Ca$_{2}$HfGeO$_{6}$ in I4/m
functional: r2SCAN
median optical excitation energy: 9.525 eV

Mo$_{3}$Ru$_{3}$AgAl in Pmm2, under +1.5% shear between [010] and [001]
functional: PBEsol
average DOS within approximately ±0.2 eV of the Fermi level: 0.955 states/eV per atom
elastic strain energy: 0.497 meV per atom
shear stress: 0.730 GPa

InGaZnO$_{4}$ in R3m, ε$_{biax}$ = +1.5% in the (11$\bar{2}$0) plane
functional: PET-OMat-S (machine-learned potential)
average volume per atom: 12.4 Å^3/atom

Y$_{6}$ScInN$_{8}$ in P2/m
functional: SOGGA11-X
calculated energy band gap: 3.18 eV

PbSe in I4/mmm
functional: r²SCAN+rVV10
B$_{0}$: 54 GPa
expt.: PbSe (cubic, Fm-3m): bulk modulus 54 GPa (from single-crystal elastic constants)

Li2CuPS4 in Pc
functional: r2SCAN
crystallographic density D$_{x}$: 2.635 g cm⁻³
mean nearest-neighbour (NN) spacing: 2.169 Å
cell parameter a: 6.116 Å
cell length b: 6.357 Å
unit-cell edge length c: 9.799 Å
angle β between the conventional lattice vectors a and c: 128.5 °

CH$_{4}$N$_{2}$S in P2$_{1}$/c
functional: LDA
remark: doubtful
electron effective mass m*: 0.78 mₑ

TaSn3SSe7 in P3m1, -1% biaxial strain in the (0001) plane
functional: HSE06+D3(BJ)
average volume per atom: 22.8 Å^3/atom